First-principles data

1. Sc2ZrAgCu2Al3 (Amm2): DFT-r2SCAN mass density 5.293 g/cc, nearest-neighbor distance averaged over all atoms 2.625 angstrom, a 4.102 angstrom, unit-cell edge length b 11.52 angstrom, unit cell dimension c 6.600 angstrom, average of the 9 shortest interatomic distances from the Ag site 2.712 angstrom
2. Ta3Ru4Al (Cmmm): AM05 density of states within about 0.2 eV of the Fermi energy 0.790 states/eV per atom
3. InGa2Al2P5 (Imm2): DFT-PBEsol ΔHf -0.42 eV per atom
4. Si3Ge2Sn (P3m1): DFT-HSE06 ΔHf 0.10 eV per atom
5. Ag2InAlSe4 (I-4): optB86b-vdW theoretical band gap Eg 0.53 eV
6. RhCu4Al3 (P3m1): DFT-PBEsol lowest zone-centre optic mode frequency (negative when imaginary) 47.16 cm^-1, phonon-induced electrical resistivity parallel to the basal plane at 300 K 12.65 micro-ohm cm, e-ph resistivity at 300 K (I ∥ c) 11.86 micro-ohm cm, electron-phonon coupling constant λ 0.245, electron mean free path λ (300 K) 11.88 nm
7. CdAgGaSe2S (P1): DFT-PBEsol (remark: doubtful: the gap is so narrow that the bands may be crossed or inverted) theoretical Eg (direct) 0.038 eV
8. CsK3H4 (I4/mmm): DFT-r2SCAN total (electronic + ionic) dielectric constant 10.9
9. Nb5W (C2/m): optPBE-vdW cell volume per atom 17.8 Å3/atom
10. In2Ga2AlSb5 (I-4m2): SCAN+rVV10 cell volume per atom 30.8 Å3/atom
11. BeO (P63/m), under an applied pressure of 6 GPa: DD-r²SCANH theoretical Eg (direct) 10.52 eV; vs experiment: BeO (P63mc) at ambient pressure: band gap = 10.6 eV
12. RbTaF6 (Fm-3m), [001] axis strained uniaxially by +1%: DFT-HSE06 theoretical band gap Eg 8.80 eV
13. r-BN (R3m), at 3 GPa: rev-vdW-DF2 (remark: doubtful) c-axis component of the lattice thermal conductivity tensor at 300 K 20.54 W/m-K; vs experiment: BN (hexagonal, P63/mmc) at ambient pressure: thermal conductivity = 3 W/(m K) (along c, approximate value)
14. LaTiSi (P4/nmm): mBEEF ΔHf -0.57 eV per atom
15. TaNbMo2P4 (Amm2): BEEF-vdW density of states within about 0.2 eV of the Fermi energy 0.478 states/eV per atom
16. BaSrMg (F-43m), constrained to the BaSrIn lattice: MS-B86bl density of states within about 0.2 eV of the Fermi energy 1.604 states/eV per atom, mean Fermi speed 2.627 10⁵ m/s